First-principles data

Calculations on the band of the bend of SiH bonded to three Si (4 modes per cell) at the reacting site before the step N-H* + MoO2Cl2 → N-MoO2Cl* + HCl on Si(100)-(2×1):H,NH2 (one of each per dimer, NH2 at the same end of every dimer in a row) (1.2 nm² surface cell) with r²SCAN+rVV10 (remark: not checked against measurements) yield an infrared intensity (per cell, field normal to the surface) of 0.6 km/mol. Calculations on Ag_Ta at the 1/2⟨111⟩ edge dislocation in cubic tantalum metal (space group Im-3m) (1/2⟨111⟩(110) slip system, dislocation line along ⟨112⟩, one defect every 8.0 Å along the dislocation) with r²SCAN on PBEsol geometries (remark: this method missed its lab check) yield a binding energy to the dislocation (positive if they attract) of 0.18 eV. With binary-encounter-Bethe (BEB) theory on Hartree-Fock orbitals with an ωB97M-V threshold, we obtain for gaseous La(OH)(OiPr)2 (name: hydroxodiisopropoxolanthanum) (remark: not checked against measurements) a total electron-impact ionization cross section at 70 eV of 26.8 Å², a total electron-impact ionization cross section at 100 eV of 26.4 Å², a total electron-impact ionization cross section at 200 eV of 21.4 Å², a total electron-impact ionization cross section at 500 eV of 12.8 Å² and a total electron-impact ionization cross section at 1000 eV of 7.77 Å². With r²SCAN+rVV10, we obtain for clean amorphous HfO2 with adsorbed CH4 (coverage 0.84 × 10¹⁴ cm⁻², molecular state) (remark: one small patch, and a learned potential made the glass) a net Bader charge on the adsorbate of 0.04 e and a vacuum level shift on adsorption of -0.37 eV.